Formula	Symmetry	System	Method	Heat of formation [eV/atom]	experiment
ScN	P6_3/mmc	-	DFT-r2SCAN	-2.05	ScN (Fm-3m): formation enthalpy -68 kcal/mol (298 K)
Cu2NbO4F	C2	-	DFT-r2SCAN	-1.85	-
Fe2GaB2	I4_1/amd	-	DFT-r2SCAN	-0.14	-
TaReSe3	Pm	spin-restricted	r2SCAN+rVV10	-0.52	-
MgMn4Ge3	Cmcm	-	DFT-r2SCAN	-0.17	-
V3O7	P2_1/m	-	r2SCAN+U+rVV10	-2.28	V3O7 (C2/c): formation enthalpy -2327.9 kJ/mol (298 K)
CsCl-type CaPd	Pm-3m	-	DFT-r2SCAN	-0.66	-
K10MgSc8GeS20	P2/m	-	DFT-HSE06	-1.74	-
Te2SO7	Pmn2_1	spin-restricted	r2SCAN+rVV10	-1.27	-
Co3WN5	Cm	-	DFT-r2SCAN	-0.07	-
Cd2BeO3	Pca2_1	-	DFT-r2SCAN	-1.80	-
TiNiH3	Cmcm	-	DFT-r2SCAN	-0.35	-
BiVO4	P3_121	-	DFT-r2SCAN	-1.99	-
Ru3Ir	P6_3/mmc	-	DFT-r2SCAN	-0.06	-
downeyite (SeO2)	-	-	DFT-r2SCAN	-0.70	formation enthalpy -225.35 kJ/mol (298 K)
Cr5Ge	C2/c	-	DFT-r2SCAN	0.02	-
MnScThO5	Pc	-	r2SCAN+U	-3.40	-
AgBiRuO4	P1	-	r2SCAN+rVV10	-1.01	-
Sc4Si	Cmcm	-	DFT-r2SCAN	-0.33	-
GaSn3As5	C222	-	r2SCAN+rVV10	-0.13	-
Ni3Pd5Ag	Cmmm	-	DFT-r2SCAN	-0.01	-
Nb3Ge5	P2_1/c	-	DFT-r2SCAN	-0.31	-
NaCaNi2Ti8N12	C2/m	-	DFT-r2SCAN	-1.42	-
Cr3SiP2	Pnma	-	DFT-r2SCAN	-0.38	-